Simulation summary

MnPt7 in Fm-3m by HSE06 (remark: not the ground state) → E_f -0.35 eV atom⁻¹
NbVAg8 in Cmmm by PET-OMat-S (machine-learned potential) (remark: without LO-TO splitting) → highest optical phonon frequency at Γ 190 cm⁻¹
orthorhombic TaBaN3 in Cmcm by r2SCAN → electron band mass 0.49 mₑ
trigonal Hg2CdMgS4 in P3m1 by PBEsol → E_f -0.61 eV atom⁻¹
MgZn3W4O16 in P2 by PBEsol → V/N 10.9 A^3/atom
Ru3Pt2Ni in P4/mmm, -0.75% biaxial strain in the (100) plane by r2SCAN → DOS near EF (about ±0.2 eV) 1.173 states/eV per atom, elastic strain energy 2.441 meV atom⁻¹, mean in-plane stress σ∥ (positive = tensile) -3.913 GPa
Ba2Bi2O2S3 in C2/m, -1.5% biaxial strain in the (100) plane by r2SCAN+D3(BJ) → relative permittivity εr (electronic contribution, averaged over directions) 6.878, n∞ (orientational average) 2.623
tetragonal Cu4HfSc in P4/mmm, lattice fixed to that of ScHfAu4 by PBEsol (remark: doubtful) → c-axis unscreened plasma energy 2.200 eV, ρ0 × λ (∥ c) 56.70 10⁻¹⁶ Ω m²
Zn3SSe2 in I-4m2, +0.8% biaxial strain in the (001) plane by GW (G0W0@r2SCAN) → theoretical Eg^dir 2.819 eV
monoclinic GaAlIn2As2Sb2 in Pm by r2SCAN → shortest In nearest-neighbour distance 2.648 Å, longest In bond length in the first coordination shell 2.796 Å
In4AlPAs4 in Imm2, +3% uniaxial strain along [100] by r2SCAN+D4 → V/N 26.8 A^3/atom
triclinic AuO2F6 in P-1, 2 GPa by r2SCAN+D3(BJ)-ATM → magnetization M 0.11 μ_B/atom